DFT results

crystal & symmetry & functional & remark & result \\
\hline
orthorhombic Hf$_{3}$NiRh$_{2}$InAl$_{2}$ & Amm2, orthorhombic & r2SCAN & - & n(In 5s) per atom summed over filled states 1.1; centroid of the occupied In 5s PDOS (E$_{F}$ = 0) -6.34 eV; n(In 5p) per atom summed over filled states 2.4; centroid of the occupied In 5p PDOS (E$_{F}$ = 0) -3.05 eV; n(Al 3p) per atom summed over filled states 2.4; centroid of the occupied Al 3p PDOS (E$_{F}$ = 0) -3.09 eV \\
orthorhombic Sr$_{2}$PdGe$_{3}$ & Fmmm, orthorhombic & r2SCAN & - & imaginary part of the dielectric constant due to interband transitions at 0.5 eV 41; imaginary part of the dielectric constant due to interband transitions at 0.75 eV 23; imaginary part of the dielectric constant due to interband transitions at 1 eV 12; imaginary part of the dielectric constant due to interband transitions at 1.25 eV 9.2; imaginary part of the dielectric constant due to interband transitions at 1.5 eV 9.6; imaginary part of the dielectric constant due to interband transitions at 2 eV 12 \\
orthorhombic BaRu$_{2}$Ga$_{3}$ & Cmcm, orthorhombic & r2SCAN & metallic, and in good metals electrons carry most of the heat & bulk-to-shear modulus ratio 2.96; v$_{l}$ 4.28 km s⁻¹; transverse speed of sound 2.06 km s⁻¹; mean sound velocity v$_{m}$ 2.32 km s⁻¹; Debye temperature θ$_{D}$ 256 K; lower limit of lattice thermal conductivity 0.64 W/m·K \\
tetragonal YPd$_{2}$Au$_{4}$ & I4/mmm, tetragonal & r2SCAN & - & volume 18.4 Å3/atom \\
orthorhombic Tl$_{2}$HgCl$_{4}$ & Pbam, orthorhombic & r2SCAN+rVV10 & - & average Bader volume of Tl 31.2 Å³; average Bader volume of Hg 20.2 Å³; average Bader volume of Cl 28.7 Å³ \\
Y5AgSe8 & F-43m & r2SCAN+rVV10 & - & bulk-to-shear modulus ratio 4.15; v$_{l}$ 3.96 km s⁻¹; transverse speed of sound 1.69 km s⁻¹; mean sound velocity v$_{m}$ 1.91 km s⁻¹; Debye temperature θ$_{D}$ 185 K; lower limit of lattice thermal conductivity 0.43 W/m·K \\
rhombohedral PdCuZn$_{6}$ & R$\bar{3}$m, rhombohedral & r2SCAN & - & heat of formation -0.18 eV per atom \\
tetragonal LaCePd$_{6}$ & P4/mmm, tetragonal & r2SCAN & - & principal component of the electric field gradient at the lanthanum site -0.52 ×10²¹ V/m²; EFG asymmetry parameter η at the La site 0.00; magnitude of the La quadrupole coupling constant 2.57 MHz; highest-frequency La NQR line 0.551 MHz \\